Calculated properties

Calculations on a neutral I vacancy (site 3 of 4) in ZrI4 (C2/c) (40-atom cell, Zr-rich) with rVV10 yield an E_form of 1.30 eV.

With PBEsol+SOC, we obtain for hexagonal Fe3PbGe2 (P6/mmm) a total magnetic moment per atom of 0.58 Bohr magnetons per atom.

With r²SCAN, we obtain for a (101) film of SrNi4Sn2 (about 8 Å thick, with Pd for the outermost Ni) a DOS within ~0.2 eV of EF of 0.650 states/eV per atom.

Calculations on monoclinic Ta2S3(110) (P21/m) (5.7 Å film) with HSE03 (remark: doubtful: this k-mesh is coarse for a metal) yield a VBM depth below vacuum of 4.60 eV.

Calculations on tetragonal VGeSb(100) (P4/nmm) (3.6 Å film) with PBEsol yield an average nearest-neighbour interatomic distance of 2.591 angstrom, a separation of the film's two opposite outermost atomic planes of 1.894 angstrom and a min. internuclear distance of 2.508 angstrom.

With SevenNet-l3i5 (machine-learned potential), we obtain for Co4Hf2Si3Ge (Amm2) a heat of formation of -0.71 eV atom⁻¹.

Calculations on a Cu_Fe center (13-fold site) in hexagonal Fe2Si (P-62m) (1 in 18) with HSE06 yield a substitutional energy of 0.62 eV.

Calculations on a (10-11) film of Nb6Ni7 (about 8 Å thick, with Ti for the outermost Nb) with BEEF-vdW yield a work function Φ of 4.29 eV.

With HSE06, we obtain for the (100) surface of ZrNbGa (P4/nmm) (5.7 Å film) a work function Φ of 3.58 eV.

Calculations on SnPb5O8 (P2/m) with HSE06 yield an optical transition energy (median) of 6.822 eV.

Calculations on orthorhombic Ir5Rh(110) (Amm2) (6.9 Å film) with HSE06 yield a work function Φ of 5.17 eV.

Calculations on the (110) surface of FeCo4Ni8 (C2/m) (9.5 Å film) with HISS yield a computed electronic band gap of 0.00 eV.

With PBEsol, we obtain for the (100) surface of ZrVAg (P4/nmm) (10.7 Å film) a DOS within ~0.2 eV of EF of 1.091 states/eV per atom.

With LDA, we obtain for a sheet of 1T-PtSe2 (2 layers) a cleavage energy of 0.42 J/m².

Calculations on tetragonal Ca4GeS5(100) (I4) (8.9 Å film) with r²SCAN yield an electron affinity (EA) of 1.76 eV.

Calculations on trigonal AgZnGa(11-20) (P3m1) (4.4 Å film) with LDA yield a work function Φ of 4.57 eV.

With PBEsol, we obtain for a (001) film of CrIr2 (about 8 Å thick ({0001} on the underlying hexagonal axes), with Co for the outermost Ir) (remark: doubtful) a total magnetic moment per atom of 0.03 Bohr magnetons per atom.

Calculations on KLi2Au3P2 (R-3m) with HSE06 (remark: doubtful) yield a computed electronic band gap of 0.23 eV.

Calculations on a Zr_As (q = 0) center in orthorhombic ZrIrAs (Imm2) (24-atom cell) with r²SCAN yield an average outward movement of the atoms coordinating the defect site of -0.016 angstrom and a max. displacement of host atoms of 0.382 angstrom.

Calculations on TiCo2Se3 (P21/m) with PBEsol+DMFT yield a largest persistent d-electron local moment in the paramagnet of 1.164 μ_B, a maximum short-time (τ = 0) d-shell moment of 1.720 μ_B and a m*/m_band of 2.906.

With OFR2, we obtain for tetragonal CaRhGa3(100) (I4mm) (12.6 Å film) (remark: doubtful: the cell's symmetry or starting geometry may have kept it from a lower structure) a DOS within ~0.2 eV of EF of 0.529 states/eV per atom.

With r²SCAN, we obtain for Pt substituting for Zn in kesterite Cu2ZnGeS4 (I-4) (1 in 5) a total spin magnetic moment of the cell of 2 μ_B and a maximum site-projected spin moment of 0.622 μ_B.

Calculations on orthorhombic SrMg4Ga2(100) (Cmmm) (6.8 Å film) with optB88-vdW yield a DOS within ~0.2 eV of EF of 0.762 states/eV per atom.

With r²SCAN, we obtain for tetragonal In5PAs4(100) (I4/mmm) (6.0 Å film) a DOS within ~0.2 eV of EF of 0.687 states/eV per atom.